First-principles data

Rh(hfac)(CO)<sub>2</sub>* → Rh(CF<sub>3</sub>C(O)CC(CF<sub>3</sub>)O)(CO)<sub>2</sub>* + H* on Rh(111) at 4.5 C<sub>2</sub>H<sub>5</sub> per nm² precoverage, 1.57 nm² cell, hfac: hexafluoroacetylacetonate / r2SCAN+rVV10//rev-vdW-DF2 (remark: the same calculation in rev-vdW-DF2 missed its lab check on clean surfaces' barriers; the barrier may be too high, as the path starts above the reactants' lowest state; the slab's lower magnetic state isn't used) / activation energy from the adsorbed reactant 1.47 eV / E<sub>a</sub>,app (from the gas-phase reactant) -1.48 eV / ΔE<sub>TS</sub> relative to the clean surface (gas-phase reference for both) 1.30 eV
reaction Ti(CH3)2(Cp)* → Ti(CH3)(Cp)* + CH3* on Si/Ti-terminated C54-TiSi2(131) (axes a < b < c) / RPBE//rev-vdW-DF2 / activation energy from the adsorbed reactant 0.05 eV
surface dissociation step Hf(NH<sub>3</sub>)Br<sub>2</sub>* + * → Hf(NH<sub>3</sub>)Br* + Br* on Hf/N-terminated HfN(100) / RPBE//rev-vdW-DF2 / activation energy from the adsorbed reactant 0.65 eV
*CH<sub>3</sub>N(CH<sub>3</sub>)CH<sub>2</sub>CHN(CH<sub>3</sub>)CH<sub>3</sub> decomposition to *CH<sub>3</sub>N(CH<sub>3</sub>)CH<sub>2</sub>CH + *N(CH<sub>3</sub>)<sub>2</sub> over the Ni/Si-terminated (010) facet of NiSi (lattice constants b < a < c) / rev-vdW-DF2 (remark: this method missed its lab check) / activation energy from the adsorbed reactant 0.75 eV
SiI<sub>2</sub>OH(ads) → SiI<sub>2</sub>(ads) + OH(ads) on Mo/Si-terminated t-MoSi<sub>2</sub>(110) / rev-vdW-DF2 (remark: this method missed its lab check) / activation energy from the adsorbed reactant 1.05 eV
CH<sub>3</sub>OH(a) → CH<sub>3</sub>(a) + OH(a) on bromine-precovered molybdenum (321) at 6.3 Br nm⁻², A = 1.11 nm² / RPBE//rev-vdW-DF2 (remark: a structure isn't fully relaxed; the layer rearranges into a higher form than its reference, and a lower one may exist; a lower path, on which other bonds change too, may exist) / activation energy from the adsorbed reactant 0.90 eV / reverse reaction barrier with respect to separately adsorbed products 2.16 eV / ΔE<sub>TS</sub> relative to the clean surface (gas-phase reference for both) 0.67 eV
the reaction cyclo[C(CH2CH3)CH2CH2CH2CH2]* → cyclo[C(CH2CH3)CH2CH2CH2CH]* + H* on Al/Ru-terminated RuAl(110) / rev-vdW-DF2 (remark: this method missed its lab check) / activation energy from the adsorbed reactant 0.01 eV
reaction Al(C2H5)3* → Al(C2H5)2* + C2H5* on Al/Ni-terminated NiAl(110) precovered with 2.4 dmap per nm², 1.64 nm² cell, dmap: 1-dimethylamino-2-propoxide / optB88-vdW//rev-vdW-DF2 (remark: the same calculation in rev-vdW-DF2 missed its lab check on clean surfaces' barriers; it may split as it lands; the layer has a lower arrangement that the search missed; the saddle has no imaginary mode on a rigid slab) / activation energy from the adsorbed reactant 0.71 eV
H<sub>2</sub>_ad → 2 H_ad on Ir(211) with a preadsorbed O layer of 9.1 atoms nm⁻², A = 1.09 nm² / optB88-vdW//rev-vdW-DF2 (remark: the same calculation in rev-vdW-DF2 missed its lab check on clean surfaces' barriers; a pose with a barely broken bond is lower; an adsorbed state may be short-lived; the layer has a lower arrangement that the search missed; the search may have missed a lower arrangement of the layer; the saddle is mainly another motion than the bond's breaking) / activation energy from the adsorbed reactant 0.16 eV
N(CH<sub>3</sub>)<sub>2</sub>* + SiBr<sub>3</sub>* formation from SiBr<sub>3</sub>N(CH<sub>3</sub>)<sub>2</sub>* on the (210) plane of HfSi with a terminating Si layer (unit cell edges b < c < a) / rev-vdW-DF2 (remark: this method missed its lab check; the path may rise further; a lower path, on which other bonds change too, may exist; only an estimate, as no saddle converged) / activation energy from the adsorbed reactant 0.46 eV / E<sub>a</sub>,app (from the gas-phase reactant) -0.66 eV
elementary step SiHCl<sub>3</sub>* → SiHCl<sub>2</sub>* + Cl* on the Cl-precovered (9.0 per nm²) Si-terminated CoSi<sub>2</sub>(111) surface, A = 1.12 nm² / rev-vdW-DF2 (remark: this method missed its lab check on clean surfaces' barriers; the surface itself rearranges; the barrier may be too high, as the path starts above the reactants' lowest state; the saddle has no imaginary mode on a rigid slab; may include a further rebuilding of the surface; the saddle is mainly another motion than the bond's breaking) / activation energy from the adsorbed reactant 3.57 eV
reaction ZrCpCl* → Zr(Cp)* + Cl* on Si-terminated ZrSi2(021) (axes c < a < b) / r2SCAN+rVV10//rev-vdW-DF2 (remark: the same calculation in rev-vdW-DF2 missed its lab check) / activation energy from the adsorbed reactant 0.70 eV
reaction AlH3(N(CH3)3)* → AlH2(N(CH3)3)* + H* on Al-terminated γ-TiAl(110) precovered with 8.8 CH3 per nm², A = 1.37 nm² / r2SCAN+rVV10//rev-vdW-DF2 (remark: the same calculation in rev-vdW-DF2 missed its lab check on clean surfaces' barriers; the surface itself rearranges; the layer rearranges into a lower form than its reference; it may split as it lands; counts from the reactant's rearranged layer; the search may have missed a lower arrangement of the layer; may include a further rebuilding of the surface; the layer is metastable; the slab's lower magnetic state isn't used) / activation energy from the adsorbed reactant 0.84 eV
reaction AlH(CH3)2* → AlH(CH3)* + CH3* on Al-terminated θ-CuAl2(001) precovered with 3.8 (Cp) per nm², A = 1.83 nm² / rev-vdW-DF2 (remark: this method missed its lab check on clean surfaces' barriers; the surface itself rearranges; an adsorbed state may be short-lived; the barrier may be far too high, as the path may not begin at the reactant's lowest pose; the saddle has no imaginary mode on a rigid slab; the layer rearranges into a higher form than its reference, and a lower one may exist; the search may have missed a lower arrangement of the layer) / activation energy from the adsorbed reactant 1.31 eV / reverse reaction barrier with respect to separately adsorbed products 0.41 eV
Al–I bond cleavage in surface-bound Al(N(CH<sub>3</sub>)<sub>2</sub>)2I, giving adsorbed Al(N(CH<sub>3</sub>)<sub>2</sub>)2 and adsorbed I, on Al/Cu-terminated η2-CuAl(001) (lattice axes b < c < a) / optB88-vdW//rev-vdW-DF2 (remark: the same calculation in rev-vdW-DF2 missed its lab check) / activation energy from the adsorbed reactant 0.70 eV / E<sub>a</sub>,app (from the gas-phase reactant) -2.74 eV
(CH<sub>3</sub>)<sub>3</sub>CNH<sub>2</sub>(ads) → CH<sub>3</sub>C(CH<sub>2</sub>)(CH<sub>3</sub>)NH<sub>2</sub>(ads) + H(ads) on Ru(0001) at a PF<sub>3</sub> precoverage of 2.9 nm⁻², A = 1.02 nm² / r2SCAN+rVV10//rev-vdW-DF2 (remark: the same calculation in rev-vdW-DF2 missed its lab check on clean surfaces' barriers) / activation energy from the adsorbed reactant 0.70 eV / ΔE<sub>TS</sub> relative to the clean surface (gas-phase reference for both) -0.05 eV